When RbBeAs (rubidium beryllium arsenide) (C2/m) is calculated with r²SCAN+rVV10, the formation enthalpy is -0.56 eV per atom. We ran r²SCAN+U on PuAmO3 (plutonium americium oxide) (Pnma) and found that its formation enthalpy is -3.32 eV per atom.